With TASK on r2SCAN geometries, we obtain for AlSb (space group F-43m) doped with C to 1.1×10²¹ cm⁻³ (6.25% substitution of Sb) (neutral dopants in a periodic supercell, lattice constants fixed at the undoped r2SCAN+rVV10 values, without SOC) (remark: the same calculation in HSE06 missed its lab check) a calculated change in Eg with doping (host-like valence edge to host-like conduction edge) of -0.167 eV.
Calculations on BN in the cubic F-43m structure with 6.25% of the B atoms replaced by Be (5.3×10²¹ cm⁻³) (periodic neutral impurities, r2SCAN lattice of the undoped host, spin-orbit coupling neglected) with HSE06 on r2SCAN geometries (remark: this method missed its lab check) yield a calculated change in Eg with doping (host-like valence edge to host-like conduction edge) of -0.151 eV.
Calculations on Sb-doped In2O3 (Ia-3, 4.8×10²⁰ cm⁻³, 1.56% of In sites substituted) (charge-neutral periodic doping, site bonded to 6 oxygen atoms, cell fixed to the undoped r2SCAN lattice, no spin-orbit interaction) with TASK on r2SCAN geometries (remark: the same calculation in HSE06 missed its lab check) yield a calculated change in Eg with doping (host-like valence edge to host-like conduction edge) of -0.141 eV.
With LAK on r2SCAN geometries, we obtain for scandium-doped InAs (F-43m) with a dopant concentration of 5.6×10²⁰ atoms/cm³ (3.12% of the indium replaced) (neutral dopants in a periodic supercell, lattice constants fixed at the undoped r2SCAN+rVV10 values, without SOC) (remark: the same calculation in HSE06 missed its lab check) a calculated change in Eg with doping (host-like valence edge to host-like conduction edge) of 0.156 eV.
Calculations on arsenic-doped ZnSe (F-43m) with a dopant concentration of 6.9×10²⁰ atoms/cm³ (3.12% of the selenium replaced) (periodic neutral impurities, r2SCAN lattice of the undoped host, spin-orbit coupling neglected) with DFT-r2SCAN (remark: the same calculation in HSE06 missed its lab check) yield a calculated change in Eg with doping (host-like valence edge to host-like conduction edge) of -0.114 eV.
With TASK on r2SCAN geometries, we obtain for anatase TiO2 (I41/amd) with Si on 1.56% of the Ti sites (4.6×10²⁰ cm⁻³) (periodic array of neutral dopants, at the undoped r2SCAN lattice, no spin-orbit coupling) (remark: the same calculation in HSE06 missed its lab check; other states lie between the host-like edges) a calculated change in Eg with doping (host-like valence edge to host-like conduction edge) of 0.008 eV.
Calculations on heavily sulfur-doped InN (P63mc, 6.25% of the nitrogen replaced, 2.0×10²¹ dopant atoms/cm³) (periodic neutral impurities, r2SCAN lattice of the undoped host, spin-orbit coupling neglected) with HSE06 on r2SCAN geometries (remark: this method missed its lab check) yield a calculated change in Eg with doping (host-like valence edge to host-like conduction edge) of -0.086 eV.
Calculations on Cl-doped 2H-MoS2 (P63/mmc) with 2.08% of S sites substituted (7.7×10²⁰ cm⁻³) (bulk layered material, dopants in the neutral charge state, periodically repeated, pristine-host r2SCAN+rVV10 cell, Cs (m) point symmetry at the dopant site, without SOC) with r2SCAN on r2SCAN+rVV10 geometries (remark: not checked against measurements; another form is close in energy, and other methods may prefer it; other states lie between the host-like edges) yield a calculated change in Eg with doping (host-like valence edge to host-like conduction edge) of -0.039 eV.
Calculations on Ge:Be (Fd-3m, 3.12 at.% substitutional, N_Be = 1.4×10²¹ cm⁻³) (neutral dopants in a periodic supercell, undoped r2SCAN lattice parameters, without SOC, CBM taken at L) with DFT-r2SCAN (remark: the same calculation in HSE06 missed its lab check; the band edge that is followed isn't the host's outermost in this method) yield a calculated change in Eg with doping (host-like valence edge to host-like conduction edge) of -0.043 eV.
Calculations on 1.4×10²¹ cm⁻³ Be-doped InAlP2 (P-4m2 host, In-site dopant fraction 12.5%) (ordered alloy supercell, periodic charge-neutral doping, pristine r2SCAN lattice constants, SOC not included) with HSE06 on r2SCAN geometries (remark: this method missed its lab check) yield a calculated change in Eg with doping (host-like valence edge to host-like conduction edge) of -0.025 eV.
With DFT-r2SCAN, we obtain for heavily indium-doped GaN (P63mc, 2.78% of the gallium replaced, 1.2×10²¹ dopant atoms/cm³) (periodic neutral impurities, r2SCAN lattice of the undoped host, spin-orbit coupling neglected) (remark: the same calculation in HSE06 missed its lab check) a calculated change in Eg with doping (host-like valence edge to host-like conduction edge) of -0.052 eV.
Calculations on α-Ga2O3 (R-3c) with In on 6.25% of the Ga sites (2.6×10²¹ cm⁻³) (periodic array of neutral dopants, at the undoped r2SCAN lattice, no spin-orbit coupling) with TASK on r2SCAN geometries (remark: the same calculation in HSE06 missed its lab check) yield a calculated change in Eg with doping (host-like valence edge to host-like conduction edge) of 0.014 eV.
With TASK on r2SCAN geometries, we obtain for I-doped In2O3 (Ia-3, 4.17% of O sites substituted, 1.9×10²¹ cm⁻³) (periodic neutral impurities, r2SCAN lattice of the undoped host, spin-orbit coupling neglected) (remark: the same calculation in HSE06 missed its lab check) a calculated change in Eg with doping (host-like valence edge to host-like conduction edge) of -0.001 eV.
Calculations on crystalline InAlP2 (P-4m2) with 3.4×10²⁰ cm⁻³ of Be impurities at 3.12% In-site occupancy (ordered alloy supercell, periodic charge-neutral doping, pristine r2SCAN lattice constants, SOC not included) with TASK on r2SCAN geometries (remark: the same calculation in HSE06 missed its lab check; the band edge that is followed isn't the host's outermost in this method) yield a calculated change in Eg with doping (host-like valence edge to host-like conduction edge) of 0.001 eV.
With TASK on r2SCAN+rVV10 geometries, we obtain for 2H-MoS2 (space group P63/mmc) doped with 2.3×10²¹ cm⁻³ fluorine occupying 6.25% of the sulfur sites (bulk layered material, dopants in the neutral charge state, periodically repeated, pristine-host r2SCAN+rVV10 cell, Cs (m) point symmetry at the dopant site, without SOC) (remark: not checked against measurements; another form is close in energy, and other methods may prefer it; other states lie between the host-like edges; the band edge that is followed isn't the host's outermost in this method) a calculated change in Eg with doping (host-like valence edge to host-like conduction edge) of 0.037 eV.
Calculations on MgZnO2 (Pmc21) with Nb on 6.25% of the Mg sites (1.3×10²¹ cm⁻³) (ordered alloy, periodic array of neutral dopants, at the undoped r2SCAN lattice, no spin-orbit coupling) with LAK on r2SCAN geometries (remark: the same calculation in HSE06 missed its lab check) yield a calculated change in Eg with doping (host-like valence edge to host-like conduction edge) of 0.007 eV.
Calculations on AlP (space group F-43m) doped with Ge to 1.5×10²¹ cm⁻³ (6.25% substitution of Al) (periodic neutral impurities, r2SCAN lattice of the undoped host, spin-orbit coupling neglected) with TASK on r2SCAN geometries (remark: the same calculation in HSE06 missed its lab check; its carriers are neither clearly free nor bound) yield a calculated change in Eg with doping (host-like valence edge to host-like conduction edge) of -0.027 eV.
With DFT-r2SCAN, we obtain for GaAlAs2 (P-4m2) with Se on 3.12% of the As sites (6.8×10²⁰ cm⁻³) (ordered alloy, periodic array of neutral dopants, at the undoped r2SCAN lattice, no spin-orbit coupling) (remark: the same calculation in HSE06 missed its lab check) a calculated change in Eg with doping (host-like valence edge to host-like conduction edge) of -0.001 eV.
Calculations on phosphorus-doped ZnSe (F-43m) with a dopant concentration of 6.9×10²⁰ atoms/cm³ (3.12% of the selenium replaced) (periodic neutral impurities, r2SCAN lattice of the undoped host, spin-orbit coupling neglected) with TASK on r2SCAN geometries (remark: the same calculation in HSE06 missed its lab check) yield a calculated change in Eg with doping (host-like valence edge to host-like conduction edge) of -0.056 eV.
With TASK on r2SCAN geometries, we obtain for Mo-doped MgZnO2 (Pmc2₁) with 3.12% of the Mg sites replaced by Mo (6.6×10²⁰ cm⁻³) (ordered alloy, periodic array of neutral dopants, at the undoped r2SCAN lattice, site symmetry 1, no spin-orbit coupling) (remark: the same calculation in HSE06 missed its lab check; another form is close in energy, and other methods may prefer it; dopant states pin the Fermi level, so the carrier count is an estimate) a calculated change in Eg with doping (host-like valence edge to host-like conduction edge) of -0.009 eV.
Calculations on CdTe (F-43m) with Cu on 6.25% of the Cd sites (9.0×10²⁰ cm⁻³) (periodic array of neutral dopants, at the undoped r2SCAN+rVV10 lattice, no spin-orbit coupling) with LAK on r2SCAN geometries (remark: the same calculation in HSE06 missed its lab check) yield a calculated change in Eg with doping (host-like valence edge to host-like conduction edge) of -0.163 eV.
With TASK on r2SCAN geometries, we obtain for mercury-doped InSb (F-43m) with a dopant concentration of 4.5×10²⁰ atoms/cm³ (3.12% of the indium replaced) (neutral dopants in a periodic supercell, lattice constants fixed at the undoped r2SCAN+rVV10 values, without SOC) (remark: the same calculation in HSE06 missed its lab check) a calculated change in Eg with doping (host-like valence edge to host-like conduction edge) of -0.065 eV.
Calculations on BP (space group F-43m) doped with Se to 2.7×10²¹ cm⁻³ (6.25% substitution of P) (periodic neutral impurities, r2SCAN lattice of the undoped host, spin-orbit coupling neglected) with HSE06 on r2SCAN geometries (remark: this method missed its lab check) yield a calculated change in Eg with doping (host-like valence edge to host-like conduction edge) of -0.072 eV.
Calculations on AlAs (space group F-43m) doped with Ge to 1.4×10²¹ cm⁻³ (6.25% substitution of Al) (periodic neutral impurities, r2SCAN lattice of the undoped host, spin-orbit coupling neglected) with HSE06 on r2SCAN geometries (remark: not checked against measurements; other states lie between the host-like edges) yield a calculated change in Eg with doping (host-like valence edge to host-like conduction edge) of -0.011 eV and a calculated gap between occupied and unoccupied bands of the doped supercell at the sampled k-points of 0.112 eV.